DFT (r2SCAN) gives RhRuTaO6 in P42nm an average on-site plus induced spin moment μs per Ru of 1.82 μ_B.

DFT (r2SCAN) predicts that Na3LiZn2H8 (sodium lithium zinc hydride) in #164 has an electron effective mass for density of states calculations of 1.7 m_0, a CB effective density of states at 300 K of 5.4e+19 cm⁻³, an energy separation between the two lowest conduction bands of 0.35 eV, a hole effective mass of 1.2 m_0, a hole density-of-states effective mass of 4.2 m_0 and a 300 K effective density of valence-band states NV of 2.2e+20 cm⁻³.